First-principles data

HSE06 on r²SCAN+rVV10 geometries run on wurtzite-type Al₀.₆₇Sc₀.₃₃N with magnesium substituted on 8.33% and silicon on 8.33% of the cation sites, stress-free, one Al₂₄Sc₁₆Si₄Mg₄N₄₈ SQS, homogeneous ferroelectric reversal along the path through the layered-hexagonal nonpolar reference finished: calculated VBM–CBM gap (at the transition state) = 2.79 eV
DFT-LDA run on Y,V co-doped antipolar orthorhombic Pbca ZrO₂ with 6.25% Y and 6.25% V on the cation sites, cell and ions relaxed to zero stress, single Zr₂₈Y₂V₂O₆₄ SQS cell (remark: not checked against measurements) finished: calculated VBM–CBM gap (counting any defect levels) = 1.80 eV
HSE06 on r²SCAN+rVV10 geometries run on Ba-doped antipolar orthorhombic Pbca Hf₀.₅Zr₀.₅O₂ with 3.12% Ba on the cation sites and 1.56% charge-compensating O vacancies on the O sites, in-plane lattice fixed to the polar phase's (111) plane at +2% biaxial strain, most stable orientation of this phase, one Zr₁₆Hf₁₅BaO₆₃ special quasirandom structure (remark: not checked against measurements) finished: calculated VBM–CBM gap (counting any defect levels) = 5.40 eV
HSE06 on r²SCAN+rVV10 geometries run on bilayer of H-MoSTe (S-Mo-Te from the bottom) in AbA BcB stacking, stacking listed bottom to top, anions in uppercase (remark: not checked against measurements; rough, as the gap is nearly or fully closed) finished: calculated VBM–CBM gap = 0.15 eV